Simulation summary

Formula, Space group, Functional, E_form [eV per atom]
Fe2Ni, "Immm, orthorhombic", MACE-MPA-0 (machine-learned potential), 0.0